Calculated properties

Task: estimate the r2SCAN meta-GGA result for PdRuF6 (R-3).
Answer: largest spin moment on one atom 1.566 μB

Task: estimate the DFT (PBEsol) result for CsGdO2 (P63/mmc) (+3% biaxial strain in the (0001) plane).
Answer: largest spin moment on one atom 6.772 μB, energy relative to the unstrained cell 20.47 meV/atom and mean in-plane stress, positive in tension 5.816 GPa

Q: What does DFT (PBEsol) give for K2H4CoS2O10 (P-1)?
A: The largest spin moment on one atom is 2.608 μB and the median energy of the optical transitions is 10.74 eV.

Task: estimate the r²SCAN0 result for MnBiO4 (I41/amd) (spins parallel).
Answer: largest spin moment on one atom 1.992 μB

Q: What does HSE06 hybrid DFT give for VSi2C3 (Cmc21)?
A: The largest spin moment on one atom is 1.138 μB.

Q: What does HSE06 hybrid DFT give for Fe2TlTe3 (Cmcm) (spins 90° spiral)?
A: The largest spin moment on one atom is 3.011 μB.

Q: What does HISS give for Ca2V3O8 (C2/m)?
A: The largest spin moment on one atom is 0.852 μB.

Task: estimate the HSE06+D3(BJ) result for CeHI2 (R3m).
Answer: largest spin moment on one atom 0.980 μB

Q: What does HSE06 hybrid DFT give for BaReF6 (R-3)?
A: The largest spin moment on one atom is 2.698 μB.

Task: estimate the r2SCAN meta-GGA result for MgMn2Cl6 (C2/m) (remark: not the ground state).
Answer: largest spin moment on one atom 4.568 μB

Q: What does r2SCAN meta-GGA give for Li2MoF6 (P312) (-0.5% biaxial strain in the (0001) plane)?
A: The largest spin moment on one atom is 1.705 μB, the energy relative to the unstrained cell is -14.35 meV/atom and the mean in-plane stress, positive in tension is -0.390 GPa.

Task: estimate the HISS result for AgNi2IO6 (R3) (ε_biax = +2% in the (0001) plane, all other strains zero) (remark: not the ground state).
Answer: largest spin moment on one atom 1.810 μB, energy relative to the unstrained cell 9.808 meV/atom and mean in-plane stress, positive in tension 6.559 GPa

Q: What does DFT-LDA give for C30H15IN9 (P1) (at 3 GPa)?
A: The largest spin moment on one atom is 0.000 μB.

Q: What does mTASK give for manganese selenide (P-3m1) ((0001) biaxial strain, ε = -1%)?
A: The largest spin moment on one atom is 4.536 μB.

Task: estimate the AM05 result for InMnGaCl6 (P312) (ferromagnetic order).
Answer: largest spin moment on one atom 4.372 μB

Q: What does HSE03 give for PuGa3 (Pm-3m) (remark: doubtful: the result may have an error that comes from the set-up or the analysis)?
A: The largest spin moment on one atom is 5.147 μB.